Computed values

Within rev-vdW-DF2, SiH3SiHSiH3 adsorbed on Ni/Si-terminated NiSi(111) precovered with 1.3 iPr-amd per nm² (1.54 nm² cell, iPr-amd: N,N'-diisopropylacetamidinate) (remark: this method missed its lab check on clean surfaces; an adsorbed state may be short-lived) is found to have a formation energy (reference species: SiH4(g), H2(g)) of -0.94 eV.
Ir adatom bearing a cyclic C(CH2CH2)CHCHCHCH ligand on Ir(100) was studied in r²SCAN+rVV10//rev-vdW-DF2 (remark: the same calculation in rev-vdW-DF2 missed its lab check; an adsorbate's ring lies on the surface, and has nearly left its metal), where its formation energy E_f with respect to solid iridium and gaseous CH4 and H2 equals 5.44 eV.
the SiHN(CH2CH(CH3)(O))(CH3)2 surface species on nickel (111) was studied in optB88-vdW//rev-vdW-DF2 (remark: the same calculation in rev-vdW-DF2 missed its lab check), where its formation energy w.r.t. CH4(g), H2O(g), NH3(g), SiH4(g) and H2(g) equals 2.23 eV.
amorphous indium gallium oxide (In:Ga = 2:1 in atomic ratio) with interstitial oxygen (at a site where it rests at charge 0 as a peroxide ion, with O bonded to In at 2.18 Å, In at 2.23 Å, In at 2.26 Å, and O bonded to In at 2.17 Å, In at 2.43 Å, In at 2.56 Å, Fermi level at the conduction band minimum, against ½O2) was studied in r2SCAN meta-GGA (remark: a learned potential made the glass; not checked against measurements, and a related check on crystals missed; one site in one model), where its defect formation energy, q = -2 equals -0.68 eV.
adsorbed SiH2I on tetragonal WSi2(112) (Si termination, 5.6 I/nm² preadsorbed) (A = 1.24 nm²) was studied in RPBE//rev-vdW-DF2 (remark: the same calculation in rev-vdW-DF2 missed its lab check on clean surfaces; the surface itself rearranges; the layer rearranges into a higher form than its reference, and a lower one may exist; an adsorbed state may be short-lived; the layer has a lower arrangement that the search missed; may include a further rebuilding of the surface), where its formation energy taking SiH4(g), HI(g) and H2(g) as reference states equals 0.75 eV and its ΔE_ads relative to the clean surface (positive = weaker adsorption) equals 1.91 eV.
cyclo-C(CH2O)CHCHCHCH adsorbed on Pt(111) was studied in r²SCAN+rVV10//rev-vdW-DF2 (remark: the same calculation in rev-vdW-DF2 missed its lab check), where its formation energy taking H2O(g), CH4(g) and H2(g) as reference states equals 6.44 eV.
Within r2SCAN meta-GGA, the arsenic vacancy near the interface between HfO2 and In-terminated InAs(001) (1.9 Å into the InAs from interface 1, the upper cation-terminated (001) face of InAs against HfO2, at a site bonded to 4 In, Fermi level at the VBM of InAs, against grey As) (remark: one site in one model; includes a wider rearrangement of the stack; not checked against measurements) is found to have a formation energy (q = -2) of 4.10 eV.
a vacancy on an O site near the interface of nitrided SiO2 with Si(001) (0.9 Å into the Si from interface 1, at a site bonded to 2 Si, Fermi level at the VBM of Si, against O2 molecules) was studied in HSE06 hybrid DFT (remark: one site in one model; not checked against measurements), where its formation energy (q = 0) equals 4.51 eV, its formation energy (q = -1) equals 7.50 eV and its formation energy (q = -2) equals 9.02 eV.
Within r2SCAN meta-GGA, oxygen interstitial close to the amorphous Al2O3/amorphous InGa3Zn2O8 interface (0.8 Å into the amorphous InGa3Zn2O8 from interface 1, bonded to 1 O + 1 Zn at charge +1, bonded to 1 Al + 1 Ga + 1 Zn at charge -2, Fermi level at the VBM of amorphous InGa3Zn2O8, against O2 molecules) (remark: one site in one model; includes a wider rearrangement of the stack; the defect moves or rebonds away from this site; its depth differs with its charge; not checked against measurements) is found to have a formation energy (q = -1) of 2.40 eV.
HCOO(ads) on Ru(10-15) at a preadsorbed dmpd coverage of 1.2 nm⁻² (1.69 nm² cell, dmpd: 2,4-dimethylpentadienyl) was studied in r²SCAN+rVV10//rev-vdW-DF2 (remark: the same calculation in rev-vdW-DF2 missed its lab check on clean surfaces), where its formation energy taking H2O(g), CH4(g) and H2(g) as reference states equals 0.23 eV.
an O vacancy near the interface of amorphous Al2O3 on single-layer MoS2 (a-Al2O3, distance to interface 2: 5.3 Å, site coordination: 3 Al, E_F = E_VBM(ML MoS2), reference: O2 molecule) was studied in HISS (remark: one site in one model; a nearby site is lower; a lower state of another sort isn't counted; not converged with the cell's size; a lower structure may be missing; not checked against measurements), where its formation energy (q = +2) equals 0.85 eV.
Within RPBE//rev-vdW-DF2, CH3C(O)CC(CH3)O on O/Mo(110) at an O precoverage of 11.4 atoms/nm² (A = 1.75 nm²) (remark: the same calculation in rev-vdW-DF2 missed its lab check on clean surfaces; the layer has a lower arrangement that the search missed) is found to have a formation energy taking CH4(g), H2O(g) and H2(g) as reference states of 6.39 eV.
Al(dmap)(CH3) adsorbed on Al-terminated NiAl(100) (dmap: 1-dimethylamino-2-propoxide) was studied in RPBE//rev-vdW-DF2 (remark: the same calculation in rev-vdW-DF2 missed its lab check; some starts fell apart, so it may be short-lived), where its formation energy w.r.t. Al(s) + CH4(g) + H2O(g) + NH3(g) + H2(g) equals 4.41 eV.
adsorbed Al(CH3)2 on RhAl(110) (mixed Al/Rh termination, CH3 precoverage 7.9 nm⁻²) (A = 1.01 nm²) was studied in rev-vdW-DF2 (remark: this method missed its lab check on clean surfaces), where its formation energy E_f with respect to solid aluminum and gaseous CH4 and H2 equals 1.15 eV and its ΔE_ads relative to the clean surface (positive = weaker adsorption) equals 1.27 eV.
Within rev-vdW-DF2, CH3-precovered (7.4 nm⁻²), Si-terminated Mo3Si(110) with adsorbed CH2 (A = 1.35 nm²) (remark: this method missed its lab check on clean surfaces; the layer rearranges into a lower form than its reference) is found to have a formation energy (reference species: CH4(g), H2(g)) of 1.52 eV and a ΔE_ads relative to the clean surface (positive = weaker adsorption) of 0.63 eV.
CH3CH(CH)N adsorbed on Co/Si-terminated CoSi2(110) was studied in rev-vdW-DF2 (remark: this method missed its lab check), where its formation energy taking CH4(g), NH3(g) and H2(g) as reference states equals 1.97 eV.